Simulation summary

MgMnN2 [Pna2_1], spin-restricted by r²SCAN -> calculated density 4.00 g cm⁻³, crystal binding energy relative to isolated atoms 4.12 eV atom⁻¹, electronic DOS g(EF) 0.521 per eV per atom
BaThSb2 [R-3m] by r²SCAN -> calculated density 6.68 g cm⁻³, energy relative to competing phases -83 meV/atom, crystal binding energy relative to isolated atoms 4.55 eV atom⁻¹
ZnBe2Se3 [Cc] by r²SCAN -> calculated density 4.69 g cm⁻³, energy relative to competing phases 13 meV/atom, crystal binding energy relative to isolated atoms 3.67 eV atom⁻¹
Sc2Co21B6 [Fm-3m] by r²SCAN -> calculated density 7.93 g cm⁻³, energy relative to competing phases 43 meV/atom, crystal binding energy relative to isolated atoms 5.17 eV atom⁻¹, electronic DOS g(EF) 0.85 per eV per atom